| Crystal | Space group | Case | Theory | σ_true at 12.5% tensile strain [GPa] | σ_true at 13.8% tensile strain [GPa] | σ_true at 15% tensile strain [GPa] |
|---|---|---|---|---|---|---|
| molybdenum (Mo) | #229 | ordered alloy with Cd substituting for 1 of 16 Mo atoms, Mo₁₅Cd (Pm-3m), neutral cell, [100] uniaxial tension with lateral and shear stresses relaxed | r²SCAN | 23.2 | 22.7 | 22.3 |